Calculated properties

compound, space group, system, method, result
Fe2CoNi, #123, -, LDA, lowest optical phonon at the zone centre (negative if imaginary) 199.8 cm⁻¹
InGaAlP3, #8, -, PBEsol, lowest optical phonon at the zone centre (negative if imaginary) 79.26 cm⁻¹; mean electronic relative permittivity 9.947; long-wavelength refractive index (mean over directions) 3.154
RhCd2, #123, ε_biax = +1.6% in the (001) plane, PBEsol, lowest optical phonon at the zone centre (negative if imaginary) 79.55 cm⁻¹
TaNbV2O10, #6, ε_biax = +2.4% in the (100) plane, PBEsol, lowest optical phonon at the zone centre (negative if imaginary) 30.48 cm⁻¹; mean electronic relative permittivity 5.840; long-wavelength refractive index (mean over directions) 2.417